Calculations on NaScTe2 [P-3m1, No. 164] with r2SCAN yield an E_f of -1.33 eV per atom.

Calculations on SrCuCrS3 [Cmcm, No. 63] with r2SCAN yield a theoretical density of 4.43 g/cm³, an energy relative to competing phases of 48 meV atom⁻¹ and a crystal binding energy relative to isolated atoms of 4.30 eV per atom.

With r2SCAN, we obtain for Na4ReN3 [Cc, No. 9] a V/N of 16.3 Å3/atom.

Calculations on VMo3 [Fm-3m, No. 225] with r2SCAN yield a theoretical density of 9.38 g/cm³, an energy relative to competing phases of -52 meV atom⁻¹, a crystal binding energy relative to isolated atoms of 5.49 eV per atom and a DOS at the Fermi level of 0.50 per eV per atom.